compound, space group, method, average volume per atom [Å³ per atom]
RbNdTa2O6, Cm, r2SCAN, 14.8
V5Si4O13F2, P1, r2SCAN+rVV10, 11.5
Co2Al2S5, C2, r2SCAN+rVV10, 19.7
scandium arsenate (ScAsO4), P2/c, r2SCAN, 10.3
LaSmSiO5, I4/mmm, r2SCAN, 12.7
Ru2VO7, P-1, r2SCAN+rVV10, 10.4
FeHfNS2, P3m1, r2SCAN+rVV10, 17.4
Y2Mg2O5, P-1, r2SCAN, 12.5